{"formula": "α-cristobalite SiO2(101) surface with 4.9 single silanols/nm²", "case": "etch step (*O)3Si(OH) + H2O(g) + NH3(g) → (*O)2Si(OH)2 + *OH + NH3(g) (H2O breaking the Si-O back bond, with NH3 as the proton's relay), cell area 1.63 nm²", "xc": "HSE06-D3(BJ)//r2SCAN+rVV10", "remark": "not checked against measurements", "E(slab with both reactants co-adsorbed) − E(slab) − ΣE(isolated molecules) [eV]": -1.27, "energy of reaction for infinitely separated reactants and products [eV]": 0.22, "reaction energy from separated reactants to separated products at the most favorable site found [eV]": -0.05, "reaction energy before product desorption (relative to isolated reactants) [eV]": -0.45}
{"formula": "H/Si(110) at a coverage of one H on every top-layer Si atom", "case": "etch step (*Si)(*SiH)2SiF + HF(g) + HF(g) → (*SiH)2SiF2 + *SiH + HF(g) (HF breaking the Si-Si back bond, with a second HF as the proton's relay), cell area 1.25 nm²", "xc": "RPBE//r2SCAN+rVV10", "remark": "not checked against measurements", "E(slab with both reactants co-adsorbed) − E(slab) − ΣE(isolated molecules) [eV]": -0.31, "energy of reaction for infinitely separated reactants and products [eV]": -0.65, "reaction energy before product desorption (relative to isolated reactants) [eV]": -0.73, "desorption energy E_des of the volatile product [eV]": 0.08}